Calculated properties

Q: What does PBEsol give for a sheet of NbSn3S8 (remark: doubtful: the cell and its end members may not have kept one structure)?
A: The energy of mixing from SnS2 and NbS2 as such sheets is 69.42 meV/atom.